{"compound": "InGaZnO4 quenched into the amorphous state at 3 K ps⁻¹", "system": "In atom (neighbours O at 2.04, 2.14, 2.28, 2.41 and 2.58 Å; H at 1.78 Å; nearest metal In at 3.14 Å; 1.78 Å from the defect) at an O vacancy holding one H (charge -1; as H on metal; the missing O was bonded to 2 In and 1 Zn; nearest metals Zn at 1.4 Å, Ga at 1.5 Å, In at 2.4 Å, Zn at 2.9 Å and Zn at 3.5 Å)", "method": "HSE06 ΔSCF on r²SCAN geometries", "remark": "not checked against measurements; a learned potential made the glass; metals trap two of the electrons, and in HSE06 such forms are almost never as stable as charge +1; without the cell's charged background, about 0.2 eV higher per unit of positive charge", "In 3d core-level binding energy shift relative to the In average in the defect-free film [eV]": 0.22}